Simulation summary

crystal	symmetry	system	functional	work function [eV]
Hf₃Os₃GeAs₂(10-11) slab	No. 189	-	r2SCAN meta-GGA	4.08
Fe₇Ni₂(01-13) slab	No. 164	-	r2SCAN meta-GGA	4.84
B2 IrAl(210) slab	No. 221	-	r2SCAN meta-GGA	4.59
LuPdGa₂(021) slab	No. 63	-	r2SCAN meta-GGA	3.75
Ca₃Pd₂Al₉(100) slab	No. 71	-	r²SCAN+rVV10	3.96
MgHf₂N₃(102) slab	No. 62	-	r2SCAN meta-GGA	2.15
α-TiAu(001) slab	-	-	r2SCAN meta-GGA	4.80
Sc₂CoGa₈(113) slab	No. 123	ISPIN = 1	r2SCAN meta-GGA	4.42
NbPt2	Immm	(110) surface	r2SCAN meta-GGA	4.86
Ti6Ga2C	P-3m1	(0001) surface	r2SCAN meta-GGA	4.21
Nb₅GaSb₂(111) slab	No. 140	-	r2SCAN meta-GGA	4.07
La3Rh4P4	Immm	(103) surface	r2SCAN meta-GGA	2.92